Simulation summary

formula & space group & functional & result \\
\hline
Mg₂CoNpO₆ & R3 & r²SCAN+U & density-of-states mass of conduction electrons 2.4 mₑ; 300 K effective density of conduction-band states N_C 9.1e+19 cm⁻³; separation between the lowest conduction band and the next one of the same spin 0.14 eV; spin splitting between the conduction band edges 0.27 eV; m_h* 32 mₑ; hole DOS mass m_dh 21 mₑ \\
PdSi₃P₂ & P1 & DFT-r2SCAN & density-of-states mass of conduction electrons 0.31 mₑ; 300 K effective density of conduction-band states N_C 4.3e+18 cm⁻³; ΔE to next CB 0.87 eV; m_h* 0.32 mₑ; hole DOS mass m_dh 0.67 mₑ; valence band effective density of states N_v at room temperature 1.4e+19 cm⁻³ \\